DFT results

GaGe4SCl (R3m)
functional: vdW-DF3-opt2
average volume per atom: 24.1 Å3/atom

intermetallic NaLi3Pb2 (Pnma)
functional: r2SCAN
average volume per atom: 23.1 Å3/atom

ThFeAsN (P4/nmm)
functional: r2SCAN
average volume per atom: 18.1 Å3/atom

RhOF (Pmn21)
functional: r2SCAN
average volume per atom: 11.1 Å3/atom